DFT results

Task: estimate the HSE06 hybrid DFT result for interstitial C near the interface of SiO2 on 4H-SiC(1-100) (6.2 Å into the 4H-SiC from interface 2, bonded to 1 C + 2 Si at charge +2, bonded to 4 Si at charge -2, Fermi level at the VBM of 4H-SiC, against graphite) (remark: one site in one model; the defect moves or rebonds away from this site; not checked against measurements).
Answer: formation energy (charge -2) 11.69 eV